DFT results

With r2SCAN+rVV10, we obtain for ordered W₀.₂₅Mo₀.₇₅Se₂ (P6̄m2) a phonon free energy at 50 K of 37 meV per atom, a phonon free energy at 100 K of 34 meV per atom, a phonon free energy at 200 K of 19 meV per atom, a phonon free energy at 298 K of -6 meV per atom, a phonon free energy at 600 K of -126 meV per atom and a phonon free energy at 1000 K of -345 meV per atom.

With r2SCAN+U, we obtain for Ba3CoRu2O9 (P-3m1) a phonon free energy at 50 K of 56 meV per atom, a phonon free energy at 100 K of 54 meV per atom, a phonon free energy at 200 K of 43 meV per atom, a phonon free energy at 298 K of 24 meV per atom, a phonon free energy at 600 K of -73 meV per atom and a phonon free energy at 1000 K of -258 meV per atom.

With r2SCAN+rVV10, we obtain for Ba3SeF3 (R-3) a phonon free energy at 50 K of 25 meV per atom, a phonon free energy at 100 K of 20 meV per atom, a phonon free energy at 200 K of -3 meV per atom, a phonon free energy at 298 K of -38 meV per atom, a phonon free energy at 600 K of -187 meV per atom and a phonon free energy at 1000 K of -444 meV per atom.

With r2SCAN, we obtain for LiPd (P6̄m2) a phonon free energy at 50 K of 43 meV per atom, a phonon free energy at 100 K of 40 meV per atom, a phonon free energy at 200 K of 25 meV per atom, a phonon free energy at 298 K of 0.0 meV per atom, a phonon free energy at 600 K of -115 meV per atom and a phonon free energy at 1000 K of -327 meV per atom.

Calculations on Mg2HgZnS4 (I-42m) with r2SCAN yield a phonon free energy at 50 K of 39 meV per atom, a phonon free energy at 100 K of 35 meV per atom, a phonon free energy at 200 K of 18 meV per atom, a phonon free energy at 298 K of -9 meV per atom, a phonon free energy at 600 K of -134 meV per atom and a phonon free energy at 1000 K of -358 meV per atom.

Calculations on C₂N₂PbS₂ (C2/c) with r2SCAN+rVV10 yield a phonon free energy at 50 K of 81 meV per atom, a phonon free energy at 100 K of 77 meV per atom, a phonon free energy at 200 K of 60 meV per atom, a phonon free energy at 298 K of 34 meV per atom, a phonon free energy at 600 K of -79 meV per atom and a phonon free energy at 1000 K of -281 meV per atom.

Calculations on Cu₇LaO₁₂ (Im3̄) with r2SCAN yield a phonon free energy at 50 K of 68 meV per atom, a phonon free energy at 100 K of 67 meV per atom, a phonon free energy at 200 K of 60 meV per atom, a phonon free energy at 298 K of 46 meV per atom, a phonon free energy at 600 K of -33 meV per atom and a phonon free energy at 1000 K of -194 meV per atom.

Calculations on BrLuO (P4/nmm) with r2SCAN+rVV10 yield a phonon free energy at 50 K of 44 meV per atom, a phonon free energy at 100 K of 39 meV per atom, a phonon free energy at 200 K of 21 meV per atom, a phonon free energy at 298 K of -7 meV per atom, a phonon free energy at 600 K of -133 meV per atom and a phonon free energy at 1000 K of -357 meV per atom.

With r2SCAN, we obtain for CuLa₄O₇ (C2/m) a phonon free energy at 50 K of 49 meV per atom, a phonon free energy at 100 K of 47 meV per atom, a phonon free energy at 200 K of 35 meV per atom, a phonon free energy at 298 K of 13 meV per atom, a phonon free energy at 600 K of -92 meV per atom and a phonon free energy at 1000 K of -289 meV per atom.

Calculations on NbO₄V (P2₁/c) with r2SCAN+U yield a phonon free energy at 50 K of 70 meV per atom, a phonon free energy at 100 K of 69 meV per atom, a phonon free energy at 200 K of 62 meV per atom, a phonon free energy at 298 K of 48 meV per atom, a phonon free energy at 600 K of -29 meV per atom and a phonon free energy at 1000 K of -187 meV per atom.

Calculations on ordered Mg₀.₅Cd₀.₅O (Cm) with r2SCAN yield a phonon free energy at 50 K of 61 meV per atom, a phonon free energy at 100 K of 59 meV per atom, a phonon free energy at 200 K of 47 meV per atom, a phonon free energy at 298 K of 29 meV per atom, a phonon free energy at 600 K of -65 meV per atom and a phonon free energy at 1000 K of -246 meV per atom.

Calculations on BaCdO₇P₂ (P1̄) with r2SCAN yield a phonon free energy at 50 K of 84 meV per atom, a phonon free energy at 100 K of 82 meV per atom, a phonon free energy at 200 K of 71 meV per atom, a phonon free energy at 298 K of 54 meV per atom, a phonon free energy at 600 K of -32 meV per atom and a phonon free energy at 1000 K of -198 meV per atom.

Calculations on InNiSm (P6̄2m) with r2SCAN yield a phonon free energy at 50 K of 20 meV per atom, a phonon free energy at 100 K of 14 meV per atom, a phonon free energy at 200 K of -13 meV per atom, a phonon free energy at 298 K of -51 meV per atom, a phonon free energy at 600 K of -213 meV per atom and a phonon free energy at 1000 K of -487 meV per atom.

With r2SCAN, we obtain for sulfohalite (ClFNa₆O₈S₂) a phonon free energy at 50 K of 71 meV per atom, a phonon free energy at 100 K of 69 meV per atom, a phonon free energy at 200 K of 57 meV per atom, a phonon free energy at 298 K of 38 meV per atom, a phonon free energy at 600 K of -57 meV per atom and a phonon free energy at 1000 K of -237 meV per atom.

Calculations on AgInMg₂S₄ (Cm) with r2SCAN yield a phonon free energy at 50 K of 38 meV per atom, a phonon free energy at 100 K of 33 meV per atom, a phonon free energy at 200 K of 15 meV per atom, a phonon free energy at 298 K of -14 meV per atom, a phonon free energy at 600 K of -142 meV per atom and a phonon free energy at 1000 K of -372 meV per atom.

Calculations on Ba₆O₁₈PtTi₅ (P3m1) with r2SCAN yield a phonon free energy at 50 K of 59 meV per atom, a phonon free energy at 100 K of 57 meV per atom, a phonon free energy at 200 K of 46 meV per atom, a phonon free energy at 298 K of 27 meV per atom, a phonon free energy at 600 K of -69 meV per atom and a phonon free energy at 1000 K of -252 meV per atom.

With r2SCAN, we obtain for SSe₂Y₂ (Cmcm) a phonon free energy at 50 K of 29 meV per atom, a phonon free energy at 100 K of 24 meV per atom, a phonon free energy at 200 K of 4 meV per atom, a phonon free energy at 298 K of -28 meV per atom, a phonon free energy at 600 K of -167 meV per atom and a phonon free energy at 1000 K of -412 meV per atom.

Calculations on triclinic NbO₃Rb with r2SCAN yield a phonon free energy at 50 K of 58 meV per atom, a phonon free energy at 100 K of 55 meV per atom, a phonon free energy at 200 K of 40 meV per atom, a phonon free energy at 298 K of 17 meV per atom, a phonon free energy at 600 K of -90 meV per atom and a phonon free energy at 1000 K of -288 meV per atom.

Calculations on Al₄NiO₈Zn (R3m) with r2SCAN+U yield a phonon free energy at 50 K of 83 meV per atom, a phonon free energy at 100 K of 83 meV per atom, a phonon free energy at 200 K of 78 meV per atom, a phonon free energy at 298 K of 68 meV per atom, a phonon free energy at 600 K of 3 meV per atom and a phonon free energy at 1000 K of -136 meV per atom.

Calculations on B₆CaO₁₈Sr₆Zr (R3̄) with r2SCAN yield a phonon free energy at 50 K of 86 meV per atom, a phonon free energy at 100 K of 85 meV per atom, a phonon free energy at 200 K of 75 meV per atom, a phonon free energy at 298 K of 58 meV per atom, a phonon free energy at 600 K of -26 meV per atom and a phonon free energy at 1000 K of -189 meV per atom.

With r2SCAN, we obtain for CHf₂N (R3̄m) a phonon free energy at 50 K of 64 meV per atom, a phonon free energy at 100 K of 62 meV per atom, a phonon free energy at 200 K of 51 meV per atom, a phonon free energy at 298 K of 33 meV per atom, a phonon free energy at 600 K of -58 meV per atom and a phonon free energy at 1000 K of -235 meV per atom.

Calculations on hexagonal GeSb₂Te₄ with r2SCAN+rVV10 yield a phonon free energy at 50 K of 15 meV per atom, a phonon free energy at 100 K of 7 meV per atom, a phonon free energy at 200 K of -25 meV per atom, a phonon free energy at 298 K of -69 meV per atom, a phonon free energy at 600 K of -247 meV per atom and a phonon free energy at 1000 K of -545 meV per atom.

With r2SCAN, we obtain for Cr₃NRh (Pm3̄m) a phonon free energy at 50 K of 51 meV per atom, a phonon free energy at 100 K of 49 meV per atom, a phonon free energy at 200 K of 36 meV per atom, a phonon free energy at 298 K of 13 meV per atom, a phonon free energy at 600 K of -94 meV per atom and a phonon free energy at 1000 K of -294 meV per atom.

Calculations on ordered ZrSe₀.₅S₁.₅ (C2/m) with r2SCAN+rVV10 yield a phonon free energy at 50 K of 37 meV per atom, a phonon free energy at 100 K of 33 meV per atom, a phonon free energy at 200 K of 17 meV per atom, a phonon free energy at 298 K of -10 meV per atom, a phonon free energy at 600 K of -133 meV per atom and a phonon free energy at 1000 K of -356 meV per atom.